Simulation summary

Compound & Space group & Case & Method & Remark & Result \\
\hline
VN & P-6m2 & F trapped at a vacancy of N, 6 V and 8 N around F, counting N vacancy formation relative to pure N, F supplied by HF with loss of H2 & r2SCAN meta-GGA & not checked against measurements & solution energy (without zero-point energy) 2.97 eV; solution energy (with zero-point energy) 2.93 eV \\
W(NtBu)2(NMe2)2 adsorbed on bare hexagonal La2O3(0001) & - & undissociated, 0.62 molecules/nm² & ωB97M-V//r2SCAN+rVV10 & not checked against measurements & adsorption energy (negative if bound) -2.36 eV \\
wurtzite GaN & - & complex formed by a Si atom occupying a Ga lattice site and a Li atom occupying a Ga lattice site, charge +1, spin 1, about C1 symmetry, nucleus: N with 3 Ga at 1.90 to 1.92 Å and 1 Li at 1.93 Å, 3.37 Å from the atom with the most spin & HSE06 hybrid DFT & - & principal ¹⁴N hyperfine value (smallest in size) 1.35 MHz; principal ¹⁴N hyperfine value (middle in size) 2.08 MHz; principal ¹⁴N hyperfine value (largest in size) 7.01 MHz; core-polarization part of the isotropic ¹⁴N hyperfine coupling -2.04 MHz \\
4H-SiC & - & complex formed by a C interstitial and a vanadium atom occupying a Si lattice site, 4H polytype, charge +2, Cs symmetry, local vibrational mode: the 2nd highest of 3 found about its light atoms, mostly of atoms other than the defect's C, in a phonon gap & r2SCAN meta-GGA & its lab check passed, but had no case like this; further local modes may be missing & isotope shift of the harmonic wavenumber (¹³C in place of ¹²C at a C 1.47 Å from the defect's C) -16.7 cm-1 \\
bare cubic TaN(100), distorted & - & surface Ta atom (bonded to 5 N, and to F of the adsorbate; 0.7 Å below the adsorbate-free surface's top heavy atom) beside intact adsorbed CHF3, coverage 0.65 per nm² & r2SCAN ΔSCF on r2SCAN+rVV10 geometries & its lab check passed, but had no case like this; the thin slab distorts; the surface is metastable, as it has a lower form; the slab is probably too thin, so it may be 0.4 eV off & core-level Ta 4f7/2 binding-energy shift (relative to the substrate's own line) -0.10 eV; initial-state part of the Ta 4f7/2 shift (relative to the substrate's own line) -0.22 eV; final-state (screening) part of the Ta 4f7/2 shift (relative to the substrate's own line) 0.12 eV \\
amorphous In-Ga-Zn oxide (In:Ga:Zn = 1:1:2) & - & Zn atom (bonded to 5 O; 3.57 Å from the defect) at an O vacancy (charge +2; the missing O was bonded to 2 In and 2 Zn; nearest metals Zn at 1.8 Å, In at 2.3 Å, In at 2.3 Å, Zn at 2.8 Å and Ga at 3.3 Å) & LAK on r2SCAN geometries & such values missed their lab check; a learned potential made the glass & quadrupole coupling C_Q of ⁶⁷Zn 24.6 MHz \\
SiO2 on Si0.75Ge0.25(001) strained to Si & - & Si dangling bond (backed by two Si and one Ge, a model of the Pb1 centre) with added SH near the interface, 1.0 Å into the Si0.75Ge0.25 from interface 1 & r2SCAN meta-GGA & one site in one model; the site was built around H, so may be tight; a lower structure may be missing; the passivant also bonds to other atoms; its depth differs with its charge; not checked against measurements & passivation reaction energy (negative if exothermic) exchanging atoms with orthorhombic S8 and H2 molecules (Fermi level at mid-gap of Si0.75Ge0.25) -0.88 eV; passivation reaction energy (negative if exothermic) from H2S, releasing 1/2 H2 (Fermi level at mid-gap of Si0.75Ge0.25) -0.60 eV \\
β-Si3N4(0001) carrying 6.0 nm⁻² Cl and 6.0 nm⁻² NH & - & recoil ejection of N from the surface, nitrogen at a depth of 1.73 Å from the slab's highest atom, attached through 3 N–Si bonds, recoiling perpendicularly outward, 0 K, 1.50 nm² cell & r2SCAN molecular dynamics & not checked against measurements; from the kinematics of one elastic head-on hit from behind, so not a sputtering threshold & minimum He ion energy to give the threshold recoil 19.5 eV; minimum Ne ion energy to give the threshold recoil 13.9 eV; minimum Ar ion energy to give the threshold recoil 17.5 eV; minimum Kr ion energy to give the threshold recoil 27.4 eV; minimum Xe ion energy to give the threshold recoil 38.6 eV; minimum electron energy to give the threshold recoil 79.7 keV \\
otherwise clean GaAs(111)A with the 2×2 reconstruction & - & reaction H2(g) + Cl* → H* + HCl(g) (exchange with a surface group; the molecule's H atom bonds to the surface group's Cl atom, and the rest of the molecule stays on the surface) at a surface Ga atom, H on an adjacent As, 1.66 nm² surface cell & rev-vdW-DF2//r2SCAN+rVV10 & not checked against measurements & adsorption energy before reaction (negative if bound) -0.07 eV; reaction energy (from the separated reactants to the separated products) 1.18 eV; reaction energy (from the separated reactants to the adsorbed products, before desorption) 0.84 eV; desorption energy of the gaseous product 0.33 eV \\
gaseous IrClBr & - & name: bromochloroiridium & binary-encounter-Bethe (BEB) theory on G0W0 levels//ωB97X-D3(BJ) & not checked against measurements & peak total electron-impact ionization cross section 13.5 Å²; electron energy at the peak of the ionization cross section 68 eV \\
non-crystalline Ga-Zn oxide of metal composition Ga:Zn = 1:2 & - & O atom (bonded to 4 Zn; 3.81 Å from the defect) at interstitial H (charge +1; as a hydroxyl; nearest metals Zn at 2.3 Å, Zn at 2.5 Å, Ga at 2.6 Å, Zn at 2.8 Å and Zn at 2.9 Å) & r2SCAN meta-GGA & such values missed their lab check; a learned potential made the glass & quadrupole coupling C_Q of ¹⁷O 3.81 MHz; field-gradient asymmetry η 0.27 \\
cassiterite (SnO2) & - & complex formed by a Zn atom occupying a Sn lattice site and a N atom occupying an O lattice site, charge -2, spin 1/2, about C2v symmetry, nucleus: O with 3 Sn at 2.03 to 2.08 Å, 3.23 Å from the atom with the most spin, mean of 2 alike & PBEsol on HSE06 geometries & - & isotropic ¹⁷O hyperfine coupling a 2.69 MHz; axial ¹⁷O hyperfine coupling b (A∥ = a + 2b) 0.27 MHz; quadrupole coupling eQVzz/h of ¹⁷O 6.24 MHz; net spin on the atom (in its Voronoi cell) -0.003 electrons \\
clean amorphous InGaZnO4 after replacing O with 2 F at 7.7 nm⁻² & - & recoil ejection of InF from the surface, kick along the outward normal to the group InF as a whole with ligands that it shared with its neighbours, which has 2 In-O, 3 In-F and 1 F-Zn bonds to the surface and whose In lies 1.78 Å below the highest atom, 1.16 nm² cell at 0 K, one trajectory after a recoil of 9.486 eV, the departing fragment being the kicked atoms with any ligands that hung on them, less any that have broken away & r2SCAN molecular dynamics & may be off, as the trajectory didn't conserve energy well; a learned potential made the glass & force pulling the departing fragment back (at 157.57 fs) 2.23 eV/Å; force pulling the departing fragment back (at 214.37 fs) 0.53 eV/Å; force pulling the departing fragment back (at 289.99 fs) 1.09 eV/Å \\
diffusion of the Si self-interstitial along the coincidence interface of Si-terminated NiSi2(111) with Ta-terminated WC-type TaN(0001) & - & matched at 7:12 surface cells, rotated by 10.9°, TaN strained by -1% and -1% & RPBE & the same calculation in r2SCAN missed its lab check; an idealized interface; a path might leave an antisite behind & migration barrier (along [-101]) 1.57 eV; migration barrier (along [1-21]) 1.57 eV \\
zircon-type HfSiO4 & - & complex formed by antisite Si on the Hf sublattice and a N atom occupying an O lattice site, charge 0, spin 1/2, about Cs symmetry, nucleus: O with 1 Si at 1.59 Å and 1 Hf at 1.99 Å, 2.83 Å from the atom with the most spin, mean of 2 alike & HSE06 hybrid DFT & - & principal ¹⁷O hyperfine value (smallest in size) -0.36 MHz; principal ¹⁷O hyperfine value (middle in size) -0.38 MHz; principal ¹⁷O hyperfine value (largest in size) -5.04 MHz; core-polarization part of the isotropic ¹⁷O hyperfine coupling 0.95 MHz \\
CdF2(111) & - & reaction Cd* + 2 F* + NH3(g) → Cd vacancy + CdF2(NH3)(g) at a top Cd atom (originally bonded to 7 F), 1.50 nm² cell & r2SCAN+rVV10 & not checked against measurements & overall reaction energy per atom removed 3.95 eV \\
BCl3 on P-dimer-terminated InP(100)-(2×2) with an H coverage of one per dimer & - & undissociated, 0.72 molecules/nm² & r2SCAN+rVV10 & - & deformation energy of the surface 0.26 eV; deformation energy of the adsorbate 1.29 eV; interaction energy of the deformed adsorbate and surface -2.67 eV; nonlocal dispersion term of the adsorption energy -0.32 eV; zero-point energy change on adsorption 0.00 eV; highest harmonic wavenumber of the adsorbate 738 cm-1 \\
reaction Si3H8* → SiH3SiH2SiH2* + H* on Si-terminated NiSi2(111) precovered with 1.7 PF3 per nm² & - & 1.15 nm² of surface per periodic cell & rev-vdW-DF2 & this method missed its lab check on clean surfaces' barriers; only an estimate, as no saddle converged & activation barrier from the adsorbed reactant 0.73 eV; energy of the transition state relative to the gas-phase reactant 0.12 eV \\
the reaction Al(CH3CH(CH2)CH3)3* → Al(CH3CH(CH2)CH3)2* + CH3CH(CH2)CH3* on Al/Ni-terminated NiAl(110) precovered with 1.8 dmap per nm² & - & 1.64 nm² cell, dmap: 1-dimethylamino-2-propoxide & rev-vdW-DF2 & the layer rearranges into a higher form than its reference, and a lower one may exist; the search may have missed a lower arrangement of the layer & Al-C distance in the transition state (breaking bond) 3.01 Å; magnitude of the transition state's imaginary frequency (rigid slab) 44 cm-1; net Bader charge on the adsorbate in the transition state -0.24 e; zero-point correction to the forward barrier 0.01 eV \\
MoO2Cl2 on Mo(321) with 7.2 preadsorbed CO per nm² & - & 1.11 nm² of surface per periodic cell & optB88-vdW//rev-vdW-DF2 & the same calculation in rev-vdW-DF2 missed its lab check on clean surfaces; the layer rearranges into a higher form than its reference, and a lower one may exist; it may split as it lands; an adsorbed state may be short-lived & change in adsorption energy from the clean surface (positive if weaker) 1.55 eV \\
nitrided SiO2 on the polar faces of 4H-SiC & - & O atom (bonded to 2 Si at 1.61 to 1.68 Å with an angle of 125°; 2.5 Å from the defect's centre; 0.9 Å into the amorphous SiO2 from the interface at the Si face (0001) of 4H-SiC) at an O vacancy with added H (charge +1; 0.8 Å into the amorphous SiO2 from the interface at the Si face (0001) of 4H-SiC) in a stack & HSE06 ΔSCF & atoms' shifts narrowly missed their lab check; one small model of the interface; a lower structure may be missing & core-level O 1s binding-energy shift (relative to the mean line inside the amorphous SiO2 without the defect) 0.40 eV \\
IrAl & Pm-3m & vacancy-mediated migration of Mn, occupying the Ir lattice site, associated with a missing Ir atom & optB86b-vdW on r2SCAN geometries & not checked against measurements; may not be converged with the cell's size & solute-vacancy binding energy (positive if they attract) -0.19 eV \\
amorphous In-Ga oxide (In:Ga = 1:1) & - & O atom (bonded to 3 In; 3.14 Å from the defect) at an O vacancy (charge +2; the missing O was bonded to 3 In and 1 Ga; nearest metals In at 2.4 Å, In at 2.5 Å, Ga at 2.7 Å, In at 2.7 Å and Ga at 3.2 Å) & r2SCAN meta-GGA & not checked against measurements; a learned potential made the glass; the structure isn't a minimum in HSE06; without the cell's charged background, about 0.2 eV higher per unit of positive charge; with the core hole its sign may differ & initial-state O 1s binding-energy shift (relative to its element's mean in the defect-free film) -0.38 eV; initial-state O 1s binding-energy shift (relative to the same atom without the defect) 0.27 eV \\
non-crystalline Ga-Zn oxide of metal composition Ga:Zn = 1:5 & - & Zn atom (bonded to 4 O; to 3 O without the defect; 2.37 Å from the defect) at an O vacancy (charge +2; the missing O was bonded to 4 Zn; nearest metals Zn at 2.1 Å, Zn at 2.4 Å, Zn at 2.6 Å, Zn at 3.0 Å and Ga at 3.2 Å) & r2SCAN meta-GGA & such values missed their lab check; a learned potential made the glass; includes a lasting rearrangement of the glass & quadrupole coupling C_Q of ⁶⁷Zn 22.9 MHz; field-gradient asymmetry η 0.67 \\
initially clean Si(111)-(2×2) adatom–rest-atom surface after adsorption of 15.6 F atoms per nm² & - & removal of one surface atom as SiF2(g), simulation cell with a 1.53 nm² cross-section parallel to the surface & rev-vdW-DF2//r2SCAN+rVV10 & not checked against measurements; a rebuilt layer, which a real surface needn't reach; an upper bound & removal energy (at the easiest site found, with any ligands taken from the surface) 1.78 eV \\
(0001)-oriented α-Al2O3 with its surface hydroxylated to 15.3 bridging OH per nm² & - & Si atom (in Cl4Si2; bonded to Cl and Si, and to 2 O of the surface) of the adsorbed product of the step O-H* + O-Si(SiCl3)Cl2* → (O)2Si(SiCl3)Cl* + HCl (earlier: Si2Cl6 binds at O-H and loses Cl as HCl; SiCl3 = trichlorosilyl), θ = 0.73 nm⁻² & PBEsol ΔSCF on r2SCAN+rVV10 geometries & its lab check passed, but had no case like this; the product may have lower forms & core-level Si 2p3/2 binding energy (from the vacuum level of the adsorbate-free surface, calibrated to one measured line) 106.01 eV \\
β-phase ZrF4(100) & - & ligand transfer F* + HBr → Br* + HF, which hands Br to a top Zr atom (originally bonded to 6 F), simulation cell with a 1.54 nm² cross-section parallel to the surface & RPBE//r2SCAN+rVV10 & r2SCAN+rVV10 missed its lab check on barriers; a barrierless path may exist; a more strongly bound state lies off this path & overall barrier (largest rise from any state to a later one, desorption included) 0.57 eV \\
TiSi2 & Cmcm & B trapped at a vacancy of Ti, B next to 3 Si and 3 Ti, host Si displaced off the lattice sites & r2SCAN+rVV10 on rescaled r2SCAN geometries & not checked against measurements & binding energy of interstitial B to the vacancy (positive if they attract, without zero-point energy) 0.84 eV; binding energy of interstitial B to the vacancy (positive if they attract, with zero-point energy from r2SCAN) 0.88 eV \\
RuTi & Pm-3m & dissolved Cd, chemical-potential range limited by precipitation of the pure elements or by vacancies forming spontaneously, without other compounds as competing phases & optB86b-vdW on r2SCAN geometries & the same calculation in r2SCAN missed its lab check; may not be converged with the cell's size; this route is in doubt & equilibrium activation energy of diffusion by Ti vacancies, from its most stable site (Ru-rich) 4.76 eV; equilibrium activation energy of diffusion by Ti vacancies, from its most stable site (Ti-rich) 7.21 eV \\
non-crystalline In-Ga oxide of metal composition In:Ga = 3:1 & - & In atom (bonded to 6 O; 2.94 Å from the defect) at an O vacancy (charge +2; the missing O was bonded to 2 In and 1 Ga; nearest metals Ga at 2.3 Å, In at 2.5 Å, In at 2.5 Å, Ga at 2.6 Å and In at 2.9 Å) & HSE06 on r2SCAN geometries & such values missed their lab check, which had only other elements; a learned potential made the glass & quadrupole coupling C_Q of ¹¹⁵In 243 MHz \\
cleavage of the Al–O bond by HF in water for the Al(OH)F(H2O)-OAl(OH)2(H2O) cluster model of Al2O3 & - & 3 extra explicit H2O, [etchant] = 1 M, incoming ligand coordinates to the metal first & ωB97M-V/C-PCM//B3LYP-D4 & this method missed its lab check; includes the metal's uptake of water; the metal may hold too few waters; forms with a further bridge, which can be much lower, were left out & Gibbs energy of the first transition state relative to the separated reactants (Al-F forms, 25 °C) -15.5 kJ/mol \\
Ir(CH2CHCH2)(CO)3/H2O thermal ALD process for Ir on Ir(211) & - & doses: 10 Pa for 2 s then 100 Pa for 10 s, with 5 s purges & a mean-field microkinetic model on RPBE//rev-vdW-DF2 (worse than guessing on published processes) & this model missed its lab check; every site acts as a step edge in the model; the precursor already loosens a ligand as it lands; the model has no sink for the precursor's carbon, so any that stays limits growth; self-limited growth, with solid C favoured; not yet steady; growth that counts as self-limited may still rise with the dose & net Ir growth per cycle (100 °C) 3.1 atoms/nm² \\